| formula | space group | case | method | remark | result |
|---|---|---|---|---|---|
| ZrSi3C4 | P-4m2 | - | GFN1-xTB (tight binding) | doubtful: the cell is unstable against strain in DFT | elastic stiffness coefficient c11 346.9 GPa; elastic stiffness coefficient c12 62.06 GPa; elastic stiffness coefficient c13 124.2 GPa; elastic stiffness coefficient c33 236.2 GPa; elastic stiffness coefficient c44 -4.91 GPa |
| InN4Sc2Y | R3m | - | DFT (r2SCAN) | - | average volume per atom 12.6 Å3/atom |
| Ca2Mg3Pd | R-3m | - | DFT (LDA) | doubtful | DOS within ~0.2 eV of E_F 0.565 states/eV per atom |
| HgMg2Te5Zn2 | R3m | - | hybrid DFT (HSE06) | - | average volume per atom 32.1 Å3/atom |
| AlBP2 | P-4m2 | - | B3LYP | - | calculated direct band gap 2.251 eV |
| AlRh2Ta | I4/mmm | - | DFT-PBEsol | - | bulk modulus B_0 240 GPa |
| In2GaAlSb3As | P1 | +2% biaxial strain in the (001) plane, other dimensions held | DFT (LDA) | - | calculated bandgap 0.00 eV |
| Br6Cu2Mo | R-3 | - | r2SCAN+rVV10 | - | ΔE_f -0.73 eV atom⁻¹ |
| Br2CaI2Sr | P-1 | - | DFT (r2SCAN) | - | average volume per atom 36.5 Å3/atom |
| VW | Fd-3m | - | hybrid DFT (HSE06) | - | calculated bandgap 0.00 eV |
| Sb2Se3Si2Te3 | P1 | - | MACE-MPA-0+D3(BJ) (machine-learned potential) | - | average volume per atom 28.8 Å3/atom |
| AgV3 | Pm-3n | - | DFT-PBEsol | - | bulk modulus B_0 188 GPa |